r2SCAN run on Ce2PaUN4 [P2/m] finished: minimum Pa–N interatomic distance = 2.40 Å, minimum U–N interatomic distance = 2.41 Å, minimum Ce–N interatomic distance = 2.59 Å
r2SCAN run on EuAuSn [Imm2] finished: minimum Au–Sn interatomic distance = 2.76 Å, minimum Eu–Au interatomic distance = 3.22 Å, minimum Eu–Sn interatomic distance = 3.30 Å
r2SCAN+rVV10 run on Sr2Cu2Cl7 [C2/m] finished: minimum Cu–Cl interatomic distance = 2.25 Å, minimum Sr–Cl interatomic distance = 2.89 Å
r2SCAN run on CaMg2Ag3 [P4/mmm] finished: minimum Mg–Ag interatomic distance = 2.85 Å, minimum Ca–Ag interatomic distance = 3.20 Å
r2SCAN+rVV10 run on ordered RbYSe1.5S0.5 [P3m1] finished: minimum Y–S interatomic distance = 2.79 Å, minimum Y–Se interatomic distance = 2.87 Å, minimum Rb–S interatomic distance = 3.33 Å, minimum Rb–Se interatomic distance = 3.39 Å
r2SCAN run on VSbO4 [P2_1/c] finished: minimum Sb–O interatomic distance = 1.98 Å, minimum V–O interatomic distance = 1.99 Å
r2SCAN run on ordered Zr1.5Ti0.5Pd [Cmmm] finished: minimum Zr–Pd interatomic distance = 2.78 Å, minimum Zr–Ti interatomic distance = 2.87 Å
r2SCAN run on Ca4ErO(BO3)3 [Cm] finished: minimum B–O interatomic distance = 1.37 Å, minimum Er–O interatomic distance = 2.20 Å, minimum Ca–O interatomic distance = 2.30 Å
r2SCAN+U+rVV10 run on KAgCoBr5 [C2/c] finished: minimum Co–Br interatomic distance = 2.40 Å, minimum Ag–Br interatomic distance = 2.54 Å, minimum K–Br interatomic distance = 3.28 Å
r2SCAN run on Sr4PtAg [C2/c] finished: minimum Sr–Pt interatomic distance = 2.95 Å, minimum Sr–Ag interatomic distance = 3.27 Å
r2SCAN run on PuGa [Immm] finished: shortest Ga–Ga distance = 2.64 Å, minimum Pu–Ga interatomic distance = 3.14 Å
r2SCAN run on Hf2Zr4Al3N3 [C2/c] finished: minimum Hf–N interatomic distance = 2.22 Å, minimum Zr–N interatomic distance = 2.27 Å, minimum Hf–Al interatomic distance = 2.94 Å